Computed values

compound	symmetry	system	theory	result	measured
sodium chromium selenide (NaCrSe$_{2}$)	R-3m, rhombohedral	-	PBEsol+U	hole mass (harmonic mean over directions) 0.482 m_e; largest spin moment on one atom 3.423 μB	ordered moment = 2.36 μB (for Cr, powder neutron diffraction)
magnesium indium aluminum oxide (Mg$_{2}$InAl$_{3}$O$_{8}$)	Cm, monoclinic	(100) biaxial strain, ε$_{∥}$ = -2.4%, ε$_{⊥}$ = 0	PBEsol+D3(BJ)	hole mass (harmonic mean over directions) 3.687 m_e	-